crystal & symmetry & system & method & remark & result \\
\hline
Fe2CoPtNi8 & Amm2 & -3.6% [001] uniaxial strain & DFT-PBEsol & - & density of states within about 0.4 eV of the Fermi level 1.070 states/eV per atom; spin polarisation near the Fermi level -48.97 %; largest spin moment on one atom 2.754 μB; energy relative to the unstrained cell 14.30 meV/atom; uniaxial stress, positive in tension -12.18 GPa \\
VO2 & I4/mmm & without spin polarization & DFT-PBE & - & density of states within about 0.4 eV of the Fermi level 0.685 states/eV per atom \\
MnGa4 & Im-3m & ε_biax = +2.4% in the (001) plane, all other strains zero & DFT-PBEsol & doubtful & density of states within about 0.4 eV of the Fermi level 0.370 states/eV per atom; energy relative to the unstrained cell 13.82 meV/atom \\
CoAg & R-3m & spins alternating (0001) planes & DFT-PBEsol & - & density of states within about 0.4 eV of the Fermi level 1.205 states/eV per atom; largest spin moment on one atom 1.762 μB; energy relative to the ferromagnetic start 30.13 meV per Co atom \\
Ge2Sc2Te5 & P-3m1 & P-3m1-ordered, unlike-pair fraction 14% & DFT (LDA) & - & density of states within about 0.4 eV of the Fermi level 0.223 states/eV per atom \\
TiTaWN3 & Pm & - & DFT-PBEsol & - & density of states within about 0.4 eV of the Fermi level 0.210 states/eV per atom \\
Sn7Si5 & Cm & - & DFT-PBE & - & density of states within about 0.4 eV of the Fermi level 0.099 states/eV per atom \\
NbTi3O8 & C2/m & ε_biax = +2.4% in the (100) plane, all other strains zero & DFT-r2SCAN & doubtful: the average over energy may be far from the value at the Fermi level itself, and can even change the other way & density of states within about 0.4 eV of the Fermi level 0.380 states/eV per atom \\
BaSrRu2O6 & Pmma & Pmma-ordered, unlike-pair fraction 67% & DFT-PBE & doubtful & density of states within about 0.4 eV of the Fermi level 0.834 states/eV per atom \\
Hf2TiVO8 & P2 & +2.4% uniaxial strain along [010] & DFT-PBEsol & doubtful & density of states within about 0.4 eV of the Fermi level 0.277 states/eV per atom; spin polarisation near the Fermi level 97.23 % \\
AlB5N4P2 & P3m1 & - & DFT (LDA) & - & density of states within about 0.4 eV of the Fermi level 0.141 states/eV per atom \\
Hf2TiWO8 & Pmmm & +2.4% strain along [100], no Poisson relaxation & DFT-PBEsol & - & density of states within about 0.4 eV of the Fermi level 0.398 states/eV per atom; spin polarisation near the Fermi level 29.00 %; largest spin moment on one atom 0.708 μB; energy relative to the unstrained cell 8.549 meV/atom; uniaxial stress, positive in tension 9.864 GPa \\
simple cubic Si & - & Pm-3m starting model & SCC-DFTB (tight binding) & - & density of states within about 0.4 eV of the Fermi level 0.483 states/eV per atom \\
W2MoVS8 & Pmm2 & - & DFT (LDA) & - & density of states within about 0.4 eV of the Fermi level 0.237 states/eV per atom \\
MgCo6Ge6 & P6/mmm & biaxially strained by +3% in the (0001) plane & DFT-r2SCAN & - & density of states within about 0.4 eV of the Fermi level 0.441 states/eV per atom; energy relative to the unstrained cell 24.57 meV/atom; mean in-plane stress, positive in tension 9.536 GPa \\
MoTi3V2N6 & Pmm2 & constrained to the ZrTi3V2N6 lattice & DFT-PBEsol & - & density of states within about 0.4 eV of the Fermi level 0.631 states/eV per atom \\
Nb3AsP2 & Cm & Cm order with 25% unlike pairs & DFT-PBEsol & - & density of states within about 0.4 eV of the Fermi level 0.268 states/eV per atom; energy relative to the Cm order with 50% unlike pairs -3.201 meV/atom \\
La2Ru3Pt3B4 & P6/mmm & -3% biaxial strain in the (10-10) plane, other dimensions held & DFT-PBEsol & - & density of states within about 0.4 eV of the Fermi level 0.419 states/eV per atom; energy relative to the unstrained cell 43.43 meV/atom; mean in-plane stress, positive in tension -17.93 GPa \\
Ta2NbCo9 & P-3m1 & - & DFT (LDA) & - & density of states within about 0.4 eV of the Fermi level 1.120 states/eV per atom \\
klockmannite CuSe & P63/mmc & - & revPBE & - & density of states within about 0.4 eV of the Fermi level 0.341 states/eV per atom \\
Ir11Ni & P-6m2 & - & DFT-PBE & - & density of states within about 0.4 eV of the Fermi level 1.300 states/eV per atom \\
Ti7TaSiC3 & Cm & shear strain of +4.5% between the [001] and [010] directions & DFT-PBEsol & - & density of states within about 0.4 eV of the Fermi level 0.689 states/eV per atom; energy relative to the unstrained cell 1.188 meV/atom; shear stress 0.570 GPa \\
RuCo2NiSi8 & P4/mmm & - & revPBE & - & density of states within about 0.4 eV of the Fermi level 0.352 states/eV per atom \\
Nb2W2S7Se & P3m1 & - & DFT (LDA) & - & density of states within about 0.4 eV of the Fermi level 0.363 states/eV per atom \\
CuNiRh4S8 & F-43m & - & PW91 & - & density of states within about 0.4 eV of the Fermi level 0.610 states/eV per atom \\
TlFeO3 & R-3c & - & DFT-r2SCAN & - & density of states within about 0.4 eV of the Fermi level 0.154 states/eV per atom; spin polarisation near the Fermi level -7.32 %; largest spin moment on one atom 4.170 μB \\
W2Sn2SSe7 & P3m1 & - & DFT-r2SCAN & - & density of states within about 0.4 eV of the Fermi level 0.202 states/eV per atom \\
V2Sn3S8Se2 & P3m1 & biaxially strained by +1.5% in the (0001) plane & PBE+D3(BJ) & - & density of states within about 0.4 eV of the Fermi level 0.448 states/eV per atom; spin polarisation near the Fermi level 73.78 %; largest spin moment on one atom 1.298 μB; energy relative to the unstrained cell 3.519 meV/atom; mean in-plane stress, positive in tension 1.738 GPa \\
tetragonal La2CoO4 & I4/mmm & without spin polarization & DFT-PBE & doubtful: the average over energy may be far from the value at the Fermi level itself, and can even change the other way & density of states within about 0.4 eV of the Fermi level 0.408 states/eV per atom \\
Fe2CoNi3B6 & Amm2 & biaxially strained by -0.75% in the (010) plane & DFT-PBEsol & - & density of states within about 0.4 eV of the Fermi level 0.489 states/eV per atom; spin polarisation near the Fermi level -11.76 %; largest spin moment on one atom 1.013 μB; energy relative to the unstrained cell 1.093 meV/atom; mean in-plane stress, positive in tension -3.010 GPa \\
Hf3Ti2Se6Te4 & P3m1 & - & vdW-DF & - & density of states within about 0.4 eV of the Fermi level 0.267 states/eV per atom \\
SrPbMn4O6 & Cmmm & - & r2SCAN+rVV10 & - & density of states within about 0.4 eV of the Fermi level 0.222 states/eV per atom; spin polarisation near the Fermi level 55.24 %; largest spin moment on one atom 3.890 μB \\